Calculated properties

| Crystal | Space group | Case | Method | Remark | Result | measured |
|---|---|---|---|---|---|---|
| NaCu2Te2 | P-3m1 | - | r2SCAN meta-GGA | - | ΔR between polarizations at 633 nm 16 points | - |
| MgCd2Se3 | No. 36 | - | r2SCAN meta-GGA | - | r2SCAN high-frequency relative permittivity 5.46 | - |
| Hf5ZnSb3 (11-22) | No. 193 | - | r2SCAN meta-GGA | - | vacuum work function 4.0 eV | - |
| scheelite-type BaWO4 | No. 88 | - | r2SCAN0 | - | formation energy -2.8 eV/atom | formation enthalpy = -407 kcal/mol (298 K) |
| Ba2Cd3Bi4 | No. 64 | - | r2SCAN+rVV10 | - | density 8.49 g cm⁻³; formation energy with respect to competing phases -1 meV per atom; crystal binding energy relative to isolated atoms 2.67 eV/atom; DOS at the Fermi level 0.32 per eV per atom | - |
| BaZn3Al2 | No. 63 | - | r2SCAN+rVV10 | - | formation energy -0.2 eV/atom | - |
| thortveitite-type Cd2As2O7 | - | - | r2SCAN with the gap of HSE06, with independent particles | - | highest principal refractive index n_max (λ → ∞) 1.80; single-oscillator energy E_0 10.0 eV | - |
| LiNbO2 | P63/mmc | - | r2SCAN+rVV10 | - | formation energy -2.7 eV/atom | - |
| Zn5SeS4 | I-4m2 | - | DD-RSH-CAM with spin-orbit coupling | - | theoretical E_g^dir − E_g (DD-RSH-CAM) 0.00 eV | - |
| LiY6Ni2 | Immm | - | r2SCAN meta-GGA | - | density 4.72 g cm⁻³; formation energy with respect to competing phases 31 meV per atom; crystal binding energy relative to isolated atoms 4.11 eV/atom; DOS at the Fermi level 0.85 per eV per atom | - |
| HfV2O6 | Pbcn | - | r2SCANh | - | theoretical min. direct gap 1.46 eV; theoretical band-gap energy (incl. SOC) 1.46 eV; density 6.87 g cm⁻³; formation energy with respect to competing phases 9 meV per atom | - |
| 4H-SiC | P63mc | - | r2SCAN meta-GGA | - | phononic thermal conductivity κ_ph parallel to the crystallographic a axis at 300 K from the BTE at the r2SCAN level 429.39 W/m-K; component of the lattice thermal conductivity tensor along b at 300 K (DFT-r2SCAN, BTE) 429.39 W/m-K; lattice thermal conductivity κ_L in the c direction at 300 K from the phonon BTE with the r2SCAN functional 341.51 W/m-K; MFP below which phonons contribute 50% of κ_lat at 300 K (r²SCAN, BTE) 725.4 nm; average LTC at 300 K excluding isotope scattering, from r2SCAN Boltzmann transport calculations 451.23 W/m-K; fractional four-phonon contribution to the inverse lifetime of heat-carrying phonons at 300 K from Boltzmann transport theory at the r2SCAN level 1.1 % | thermal conductivity = 4.8 W/(cm K) (4H, single crystal, 5e+15 carriers per cm³, in the basal plane, 298 K, n-type, steady-state temperature difference), thermal conductivity = 324 W/(m K) (4H, single crystal, along c, 300 K, semi-insulating) |
| Pt6Cd2B | No. 225 | - | r2SCAN meta-GGA | - | bulk modulus K 209 GPa | - |
| K2InSb (111) | No. 63 | - | r2SCAN meta-GGA | - | vacuum work function 2.0 eV | - |
| Mn2VAl | No. 225 | - | r2SCAN meta-GGA | - | elastic shear modulus 82 GPa; Young's modulus 195 GPa | - |
| Zr2Be2Tl | P4/mbm | - | r2SCAN meta-GGA | - | cell volume per atom 17 Å³ per atom | - |
| Hf3ZnO | No. 63 | - | r2SCAN meta-GGA | - | net magnetic moment μ 0.0 μB per atom | - |
| Zn2TiO4 | P4322 | (001) surface | r2SCAN+rVV10 | - | γ_surf 1.3 J/m² | - |
| BaLaSmCuO5 | No. 65 | - | r2SCAN+U | without scattering by spins | r2SCAN+U phonon thermal conductivity in the a direction at 300 K from Boltzmann transport theory 2.96 W/m-K; κ_lat,b (300 K, BTE, r²SCAN+U) 2.74 W/m-K; κ_ph ∥ c (300 K, BTE, r2SCAN with Hubbard U) 3.47 W/m-K; lattice thermal conductivity along the most conductive direction at 300 K (BTE, r2SCAN+U) 3.47 W/m-K; κ_l,avg (300 K, isotopically pure, BTE, r²SCAN+U) 3.07 W/m-K | - |
| Mg30ZnSnO32 | No. 123 | temperature: 300 | Boltzmann equation in PBEsol | - | average lattice thermal conductivity at 300 K from the Boltzmann transport equation (PBEsol) 10.83 W/m-K; lattice thermal conductivity along the least conductive direction at 300 K (BTE, PBEsol) 10.51 W/m-K; PBEsol-BTE phonon thermal conductivity anisotropy factor (maximum/minimum) at T = 300 K 1.09; phonon ⟨Γ/ω⟩ at 300 K (PBEsol, BTE) 1.39 % | - |
| Y4Mg3Ir2 (10-1) | No. 10 | - | r2SCAN meta-GGA | - | γ_surf 0.8 J/m² | - |
| BaY2Si3O10 | No. 11 | - | r2SCAN meta-GGA | - | formation energy -3.4 eV/atom | - |
| CaSn2Sb2 | R-3m | - | r2SCAN+rVV10 | - | cell volume per atom 30 Å³ per atom | - |
| Ga4SnO8 | No. 12 | - | HSE06 hybrid DFT | - | cell volume per atom 12 Å³ per atom | - |